Relaxed structures from a DFT study of interstitial Mn at the 90° Shockley partial in Si (Fd-3m)

They can include metastable forms and reference structures, such as a clean host or a free molecule. Learned potentials proposed many of the starting structures, and made any amorphous part.

The defect in the dipole's cell (MnSi576, charge +1, net moment 4 μB), relaxed in r2SCAN:
577
Lattice="18.8433 -18.9121 -0.0004 21.0148 18.9121 -0.0003 0 0 15.3992" pbc="T T T"
Si 23.081 -12.992 0.044
Si 18.671 -12.2 0.041
Si 25.254 -12.159 0.035
Si 11.929 -9.846 0.035
Si 14.168 -9.047 0.001
Si 9.705 -5.786 0.048
Si 30.718 5.8 0.049
Si 26.255 9.06 0.001
Si 28.494 9.86 0.035
Si 15.175 12.162 0.029
Si 21.754 12.212 0.042
Si 17.344 13.002 0.044
Si 21.006 -16.151 0.105
Si 16.556 -15.346 0.096
Si 16.455 -12.987 0.051
Si 7.475 -6.654 0.054
Si 9.695 -3.371 0.069
Si 31.779 -2.881 0.129
Si 5.068 -2.747 0.111
Si 35.359 2.761 0.111
Si 8.646 2.896 0.128
Si 30.728 3.383 0.07
Si 4.339 3.568 0.103
Si 32.949 6.667 0.054
Si 23.969 13 0.051
Si 17.241 15.354 0.103
Si 23.872 15.36 0.095
Si 19.418 16.164 0.108
Si 37.946 -0.391 0.198
Si 2.481 0.405 0.198
Si 4.738 -0.392 0.264
Si 35.69 0.406 0.262
Si 31.338 -0.603 0.532
Si 9.089 0.618 0.533
Si 29.069 -0.591 1.418
Si 11.359 0.626 1.421
Si 28.618 -2.871 1.719
Si 15.743 -0.396 1.686
Si 22.413 -0.383 1.748
Si 18.005 0.395 1.748
Si 24.676 0.41 1.687
Si 26.371 -5.925 1.839
Si 26.415 -3.588 1.798
Si 13.147 -3.473 1.822
Si 19.897 -3.54 1.821
Si 15.448 -2.741 1.815
Si 22.132 -2.732 1.809
Si 18.286 2.744 1.81
Si 24.972 2.755 1.815
Si 11.776 2.907 1.78
Si 27.272 3.49 1.821
Si 13.991 3.588 1.796
Si 20.521 3.551 1.822
Si 14.057 5.925 1.834
Si 15.293 -9.837 1.93
Si 21.945 -9.843 1.916
Si 28.518 -9.8 1.859
Si 17.525 -9.054 1.917
Si 24.141 -9.037 1.904
Si 30.745 -6.784 1.864
Si 17.558 -6.691 1.873
Si 24.163 -6.693 1.864
Si 13.084 -5.853 1.879
Si 19.791 -5.899 1.863
Si 20.631 5.91 1.863
Si 27.338 5.869 1.878
Si 16.261 6.698 1.86
Si 22.863 6.702 1.874
Si 9.684 6.795 1.857
Si 16.286 9.041 1.9
Si 22.899 9.065 1.917
Si 11.898 9.809 1.862
Si 25.13 9.85 1.93
Si 18.48 9.851 1.915
Si 17.695 -16.14 2.029
Si 19.892 -15.347 2.022
Si 13.091 -13.014 1.984
Si 19.785 -12.992 1.972
Si 15.318 -12.207 1.97
Si 21.983 -12.197 1.963
Si 10.814 -9.023 1.961
Si 10.827 -6.619 1.961
Si 32.924 -5.991 1.959
Si 6.318 -5.885 1.984
Si 32.858 -3.665 2.036
Si 6.245 -3.513 2.023
Si 34.983 -2.754 2.037
Si 8.465 -2.649 2.03
Si 31.958 2.662 2.033
Si 5.437 2.769 2.038
Si 34.18 3.526 2.022
Si 7.566 3.659 2.04
Si 7.505 5.991 1.966
Si 29.596 6.632 1.961
Si 29.61 9.037 1.961
Si 18.443 12.205 1.961
Si 25.107 12.22 1.97
Si 20.64 13.003 1.973
Si 20.54 15.359 2.019
Si 22.736 16.154 2.028
Si 1.412 -0.398 2.116
Si 39.019 0.413 2.115
Si 34.623 -0.407 2.212
Si 5.805 0.422 2.213
Si 8.085 -0.311 2.393
Si 32.345 0.323 2.392
Si 12.373 -0.305 3.416
Si 28.047 0.328 3.417
Si 25.753 -0.39 3.588
Si 14.667 0.404 3.587
Si 29.585 -3.695 3.684
Si 16.55 -3.539 3.746
Si 23.195 -3.527 3.738
Si 18.811 -2.749 3.743
Si 25.416 -2.732 3.714
Si 12.024 -2.646 3.739
Si 19.081 -0.399 3.679
Si 21.336 0.411 3.678
Si 14.998 2.747 3.715
Si 28.397 2.668 3.738
Si 21.608 2.762 3.743
Si 17.22 3.538 3.739
Si 23.869 3.552 3.746
Si 10.772 3.753 3.732
Si 18.637 -9.84 3.847
Si 25.225 -9.821 3.834
Si 20.852 -9.047 3.835
Si 27.423 -9.045 3.784
Si 14.197 -6.666 3.808
Si 20.882 -6.689 3.793
Si 27.428 -6.72 3.775
Si 29.653 -6.044 3.782
Si 16.452 -5.901 3.793
Si 23.096 -5.884 3.781
Si 17.326 5.894 3.781
Si 23.971 5.914 3.793
Si 10.778 6.058 3.768
Si 13.001 6.721 3.764
Si 19.54 6.699 3.793
Si 26.224 6.68 3.808
Si 13.016 9.04 3.768
Si 19.573 9.057 3.835
Si 15.207 9.824 3.833
Si 21.787 9.852 3.847
Si 16.557 -15.345 3.946
Si 16.456 -12.986 3.901
Si 23.082 -12.99 3.894
Si 18.671 -12.2 3.891
Si 25.256 -12.156 3.884
Si 11.929 -9.846 3.885
Si 14.169 -9.047 3.851
Si 7.475 -6.654 3.904
Si 9.705 -5.786 3.898
Si 9.695 -3.371 3.919
Si 30.727 3.386 3.919
Si 30.718 5.802 3.899
Si 32.949 6.667 3.903
Si 26.255 9.06 3.851
Si 28.494 9.86 3.884
Si 15.171 12.157 3.875
Si 21.755 12.212 3.891
Si 17.345 12.995 3.896
Si 23.97 13 3.901
Si 17.259 15.347 3.932
Si 23.871 15.359 3.946
Si 21.007 -16.15 3.955
Si 31.787 -2.883 3.969
Si 5.067 -2.747 3.961
Si 37.95 -0.39 4.047
Si 2.482 0.405 4.048
Si 35.359 2.764 3.96
Si 8.645 2.895 3.977
Si 4.34 3.57 3.953
Si 19.431 16.165 3.951
Si 4.738 -0.392 4.114
Si 35.694 0.409 4.11
Si 31.335 -0.608 4.384
Si 9.089 0.617 4.383
Si 29.065 -0.593 5.274
Si 11.359 0.627 5.271
Si 15.744 -0.396 5.536
Si 24.673 0.411 5.536
Si 26.41 -3.592 5.647
Si 28.605 -2.858 5.631
Si 22.412 -0.383 5.597
Si 18.006 0.395 5.598
Si 11.776 2.908 5.631
Si 13.991 3.591 5.649
Si 28.498 -9.811 5.711
Si 30.736 -6.911 5.731
Si 17.558 -6.691 5.723
Si 24.155 -6.694 5.712
Si 13.085 -5.853 5.729
Si 19.791 -5.899 5.713
Si 26.36 -5.926 5.689
Mn 30.747 -4.498 5.687
Si 13.148 -3.473 5.672
Si 19.898 -3.54 5.672
Si 15.448 -2.741 5.665
Si 22.133 -2.732 5.66
Si 18.286 2.744 5.66
Si 24.972 2.755 5.665
Si 27.271 3.489 5.672
Si 20.521 3.551 5.672
Si 14.057 5.929 5.689
Si 20.631 5.91 5.713
Si 27.338 5.869 5.728
Si 16.261 6.7 5.712
Si 22.864 6.702 5.724
Si 9.681 6.784 5.707
Si 11.906 9.704 5.711
Si 13.09 -13.014 5.834
Si 19.785 -12.992 5.822
Si 15.318 -12.208 5.82
Si 21.983 -12.198 5.813
Si 15.293 -9.837 5.78
Si 21.944 -9.844 5.766
Si 17.525 -9.053 5.767
Si 10.814 -9.023 5.811
Si 24.14 -9.038 5.754
Si 10.827 -6.619 5.811
Si 32.92 -5.985 5.798
Si 6.318 -5.885 5.834
Si 7.501 5.987 5.816
Si 29.596 6.632 5.811
Si 16.287 9.044 5.755
Si 29.61 9.037 5.81
Si 22.899 9.065 5.767
Si 25.13 9.85 5.78
Si 18.481 9.852 5.766
Si 18.446 12.206 5.814
Si 25.107 12.22 5.82
Si 20.642 13.004 5.823
Si 17.695 -16.14 5.879
Si 19.892 -15.347 5.872
Si 32.947 -3.596 5.936
Si 6.245 -3.513 5.873
Si 35.065 -2.725 5.878
Si 8.466 -2.649 5.88
Si 31.957 2.663 5.881
Si 5.435 2.767 5.888
Si 34.181 3.525 5.872
Si 7.565 3.656 5.89
Si 20.537 15.359 5.873
Si 22.733 16.154 5.879
Si 1.412 -0.398 5.966
Si 39.019 0.413 5.966
Si 34.624 -0.391 6.063
Si 5.804 0.421 6.063
Si 8.085 -0.311 6.243
Si 32.337 0.323 6.246
Si 12.373 -0.305 7.266
Si 28.035 0.329 7.269
Si 25.746 -0.39 7.437
Si 14.668 0.404 7.436
Si 19.082 -0.398 7.529
Si 21.337 0.411 7.529
Si 27.42 -9.05 7.643
Si 20.882 -6.689 7.643
Si 27.413 -6.729 7.616
Si 29.639 -6.079 7.638
Si 16.452 -5.901 7.643
Si 23.096 -5.884 7.633
Si 29.622 -3.716 7.635
Si 16.551 -3.538 7.596
Si 23.196 -3.528 7.589
Si 18.812 -2.749 7.593
Si 25.417 -2.733 7.566
Si 12.024 -2.646 7.589
Si 14.998 2.747 7.565
Si 28.395 2.668 7.592
Si 21.608 2.762 7.593
Si 17.22 3.538 7.589
Si 23.869 3.551 7.597
Si 10.772 3.755 7.582
Si 17.326 5.894 7.632
Si 23.971 5.914 7.643
Si 10.778 6.06 7.622
Si 13.001 6.724 7.623
Si 19.54 6.699 7.643
Si 23.081 -12.991 7.744
Si 18.671 -12.2 7.741
Si 25.254 -12.159 7.736
Si 11.929 -9.846 7.734
Si 18.637 -9.84 7.697
Si 25.222 -9.825 7.684
Si 14.169 -9.047 7.701
Si 20.852 -9.047 7.686
Si 14.197 -6.666 7.658
Si 9.705 -5.786 7.748
Si 30.718 5.801 7.748
Si 26.225 6.68 7.658
Si 13.016 9.044 7.66
Si 19.573 9.058 7.687
Si 26.255 9.06 7.701
Si 15.204 9.84 7.68
Si 21.787 9.852 7.697
Si 28.494 9.86 7.734
Si 15.166 12.178 7.735
Si 21.755 12.212 7.742
Si 17.345 13.001 7.742
Si 21.006 -16.15 7.805
Si 16.557 -15.346 7.796
Si 16.455 -12.986 7.751
Si 7.475 -6.654 7.754
Si 9.695 -3.371 7.769
Si 5.067 -2.747 7.811
Si 35.359 2.764 7.812
Si 8.646 2.896 7.828
Si 30.727 3.384 7.77
Si 4.339 3.568 7.803
Si 32.949 6.667 7.753
Si 23.97 13 7.75
Si 17.254 15.352 7.816
Si 23.871 15.359 7.796
Si 19.428 16.166 7.808
Si 31.802 -2.858 7.857
Si 37.949 -0.389 7.898
Si 2.481 0.405 7.898
Si 4.738 -0.392 7.964
Si 35.692 0.408 7.968
Si 31.32 -0.592 8.236
Si 9.089 0.618 8.233
Si 29.054 -0.597 9.124
Si 11.359 0.627 9.121
Si 15.744 -0.396 9.386
Si 22.412 -0.383 9.448
Si 18.006 0.395 9.447
Si 24.673 0.41 9.388
Si 26.368 -5.925 9.543
Si 26.417 -3.588 9.499
Si 13.148 -3.473 9.522
Si 19.898 -3.54 9.522
Si 28.622 -2.872 9.526
Si 15.448 -2.741 9.515
Si 22.133 -2.732 9.511
Si 18.286 2.744 9.51
Si 24.972 2.755 9.515
Si 11.776 2.908 9.482
Si 27.271 3.49 9.524
Si 13.991 3.59 9.5
Si 20.521 3.551 9.522
Si 14.057 5.927 9.544
Si 15.294 -9.836 9.63
Si 21.944 -9.844 9.616
Si 28.519 -9.8 9.564
Si 17.526 -9.053 9.617
Si 24.141 -9.038 9.605
Si 30.752 -6.789 9.57
Si 17.558 -6.691 9.573
Si 24.161 -6.694 9.561
Si 13.085 -5.853 9.578
Si 19.791 -5.899 9.563
Si 20.631 5.91 9.563
Si 27.337 5.869 9.58
Si 16.259 6.704 9.56
Si 22.864 6.702 9.573
Si 9.684 6.796 9.558
Si 16.283 9.05 9.603
Si 22.899 9.065 9.617
Si 11.902 9.805 9.567
Si 25.13 9.85 9.63
Si 18.479 9.854 9.616
Si 17.695 -16.139 9.729
Si 19.892 -15.347 9.722
Si 13.091 -13.013 9.684
Si 19.785 -12.992 9.672
Si 15.318 -12.207 9.67
Si 21.983 -12.198 9.663
Si 10.814 -9.023 9.66
Si 10.827 -6.619 9.661
Si 32.925 -5.982 9.673
Si 6.318 -5.885 9.684
Si 6.244 -3.513 9.723
Si 34.99 -2.754 9.743
Si 8.465 -2.648 9.73
Si 31.958 2.664 9.731
Si 5.437 2.769 9.739
Si 34.18 3.527 9.723
Si 7.566 3.659 9.74
Si 7.506 5.991 9.667
Si 29.596 6.632 9.661
Si 29.61 9.037 9.66
Si 18.442 12.208 9.664
Si 25.107 12.22 9.67
Si 20.64 13.004 9.672
Si 20.538 15.36 9.726
Si 22.734 16.154 9.729
Si 32.866 -3.656 9.76
Si 1.411 -0.398 9.817
Si 39.018 0.413 9.818
Si 34.62 -0.408 9.912
Si 5.804 0.422 9.913
Si 8.085 -0.311 10.093
Si 32.34 0.326 10.094
Si 12.373 -0.305 11.116
Si 28.038 0.322 11.123
Si 25.747 -0.391 11.289
Si 14.668 0.404 11.287
Si 29.658 -3.751 11.444
Si 16.551 -3.539 11.446
Si 23.198 -3.529 11.44
Si 18.812 -2.75 11.443
Si 25.418 -2.734 11.419
Si 12.024 -2.646 11.438
Si 19.081 -0.399 11.379
Si 21.336 0.411 11.379
Si 14.998 2.747 11.417
Si 28.397 2.662 11.439
Si 21.608 2.762 11.443
Si 17.22 3.539 11.438
Si 23.869 3.551 11.446
Si 10.772 3.756 11.432
Si 18.637 -9.841 11.547
Si 25.223 -9.826 11.534
Si 27.42 -9.052 11.49
Si 20.852 -9.048 11.536
Si 14.197 -6.666 11.508
Si 20.883 -6.689 11.493
Si 27.424 -6.732 11.471
Si 29.641 -6.055 11.476
Si 16.452 -5.901 11.493
Si 23.098 -5.885 11.482
Si 17.325 5.896 11.48
Si 23.971 5.914 11.493
Si 10.779 6.061 11.471
Si 12.998 6.736 11.469
Si 19.539 6.7 11.492
Si 26.224 6.681 11.508
Si 13.005 9.056 11.492
Si 19.572 9.058 11.536
Si 15.201 9.832 11.535
Si 21.786 9.852 11.547
Si 16.555 -15.346 11.646
Si 16.455 -12.987 11.6
Si 23.081 -12.992 11.594
Si 18.671 -12.2 11.591
Si 25.254 -12.159 11.585
Si 11.929 -9.846 11.584
Si 14.169 -9.047 11.55
Si 7.475 -6.654 11.604
Si 9.705 -5.786 11.598
Si 9.695 -3.37 11.618
Si 30.728 3.384 11.619
Si 30.718 5.8 11.598
Si 32.949 6.667 11.603
Si 26.255 9.061 11.551
Si 28.494 9.86 11.584
Si 15.177 12.165 11.589
Si 21.754 12.212 11.591
Si 17.346 13.003 11.596
Si 23.969 13 11.6
Si 23.87 15.36 11.647
Si 21.006 -16.151 11.655
Si 31.779 -2.882 11.687
Si 5.067 -2.747 11.661
Si 37.945 -0.391 11.748
Si 2.481 0.404 11.748
Si 35.359 2.761 11.661
Si 8.646 2.896 11.677
Si 4.339 3.568 11.653
Si 17.248 15.355 11.655
Si 19.422 16.165 11.657
Si 4.738 -0.392 11.814
Si 35.688 0.406 11.813
Si 31.334 -0.603 12.083
Si 9.089 0.618 12.083
Si 29.063 -0.612 12.971
Si 11.359 0.627 12.971
Si 15.744 -0.398 13.235
Si 24.672 0.41 13.238
Si 26.429 -3.586 13.349
Si 28.641 -2.892 13.328
Si 22.411 -0.383 13.298
Si 18.006 0.396 13.297
Si 11.775 2.909 13.331
Si 13.99 3.595 13.349
Si 28.52 -9.8 13.411
Si 30.741 -6.792 13.411
Si 17.559 -6.691 13.423
Si 24.162 -6.694 13.412
Si 13.084 -5.853 13.428
Si 19.792 -5.899 13.413
Si 26.368 -5.924 13.389
Si 13.148 -3.473 13.371
Si 19.898 -3.54 13.372
Si 15.448 -2.742 13.364
Si 22.133 -2.732 13.36
Si 18.286 2.745 13.359
Si 24.972 2.754 13.365
Si 27.271 3.488 13.371
Si 20.521 3.551 13.371
Si 14.053 5.934 13.39
Si 20.631 5.91 13.412
Si 27.338 5.868 13.428
Si 16.26 6.7 13.411
Si 22.863 6.702 13.423
Si 9.684 6.796 13.407
Si 11.903 9.805 13.413
Si 13.091 -13.013 13.534
Si 19.785 -12.992 13.522
Si 15.318 -12.207 13.519
Si 21.983 -12.198 13.513
Si 15.294 -9.836 13.48
Si 21.945 -9.844 13.465
Si 17.526 -9.053 13.467
Si 10.814 -9.023 13.51
Si 24.141 -9.037 13.454
Si 10.827 -6.619 13.511
Si 32.918 -5.982 13.515
Si 6.318 -5.885 13.534
Si 7.506 5.991 13.516
Si 29.596 6.631 13.511
Si 16.284 9.043 13.453
Si 29.61 9.036 13.51
Si 22.899 9.065 13.467
Si 18.479 9.853 13.466
Si 25.13 9.85 13.48
Si 18.445 12.208 13.513
Si 25.106 12.221 13.519
Si 20.641 13.004 13.523
Si 17.694 -16.14 13.579
Si 19.892 -15.347 13.572
Si 32.864 -3.651 13.595
Si 6.245 -3.513 13.572
Si 34.99 -2.755 13.587
Si 8.466 -2.648 13.58
Si 31.959 2.663 13.581
Si 5.437 2.769 13.588
Si 34.181 3.527 13.572
Si 7.566 3.66 13.59
Si 20.534 15.36 13.574
Si 22.731 16.154 13.58
Si 1.41 -0.398 13.666
Si 39.016 0.412 13.666
Si 34.622 -0.409 13.762
Si 5.805 0.422 13.762
Si 8.085 -0.311 13.942
Si 32.343 0.327 13.94
Si 12.373 -0.305 14.965
Si 28.043 0.325 14.961
Si 25.751 -0.391 15.136
Si 14.667 0.403 15.135
Si 19.081 -0.398 15.229
Si 21.336 0.411 15.229
Si 27.42 -9.051 15.337
Si 20.884 -6.689 15.343
Si 27.423 -6.732 15.318
Si 29.642 -6.056 15.324
Si 16.452 -5.901 15.343
Si 23.099 -5.885 15.332
Si 29.661 -3.753 15.263
Si 16.55 -3.539 15.296
Si 23.197 -3.529 15.289
Si 18.811 -2.749 15.292
Si 25.418 -2.734 15.261
Si 12.024 -2.647 15.288
Si 14.999 2.745 15.263
Si 28.397 2.665 15.288
Si 21.608 2.762 15.293
Si 17.22 3.537 15.288
Si 23.869 3.551 15.296
Si 10.772 3.756 15.282
Si 17.326 5.893 15.33
Si 23.97 5.914 15.343
Si 10.779 6.061 15.319
Si 12.997 6.739 15.319
Si 19.539 6.699 15.342
Si 13.003 9.06 15.34
Si 18.637 -9.84 15.397
Si 25.223 -9.826 15.383
Si 20.852 -9.047 15.385
Si 14.197 -6.666 15.357
Si 26.224 6.68 15.357
Si 19.573 9.057 15.384
Si 15.2 9.83 15.382
Si 21.787 9.852 15.397
